Calculated properties

Formula; System; Functional; Remark; Result
AlH2F* -> AlHF* + H* on γ-TiAl(110) with Al termination; -; RPBE//rev-vdW-DF2; "this method puts whole depositions too far uphill; a bond is so stretched that an adsorbate may be little more than its pieces"; energy change of the surface reaction, each species adsorbed on its own -0.31 eV
reaction MoH2Cp2* → MoH2(cyclo[CCHCHCHCH])(Cp)* + H* on Mo(110) precovered with 11.4 H per nm²; 1.75 nm² cell; rev-vdW-DF2; "this method missed its lab check on clean surfaces' barriers; the barrier may be far too high, as the path may not begin at the reactant's lowest pose"; ETS relative to the gas-phase reactant -2.41 eV
the reaction Ta(CH3)* + H* → Ta* + CH4* on Si-terminated TaSi2(10-12); -; RPBE//rev-vdW-DF2; "the saddle is only one stage's, and another may be higher; DFT didn't follow the whole path"; ETS − EIS, with the reactants adsorbed separately as the initial state 0.94 eV
fluorinated α-Al2O3(0001), with 15.3 F per nm²; reaction Al* + 3 F* → Al vacancy + AlF3(g) at a top Al atom (originally bonded to 3 O and 3 F), 1.37 nm² cell; r2SCAN+rVV10; not checked against measurements; desorption energy of the etching product 4.86 eV